formula; system; functional; remark; lattice thermal conductivity perpendicular to the c axis at 300 K [W/m·K]; κ_ph(300 K) along c [W/m·K]
4H-SiC; Se incorporated on the C sublattice, 4H phase, 1×10²⁰ cm⁻³ defects on C h sites, charge state +2, without free-carrier scattering; r²SCAN + T-matrix and Boltzmann transport; "this method missed its lab check on dopants that give free carriers; the defect's scattering is probably a little low"; 185; 164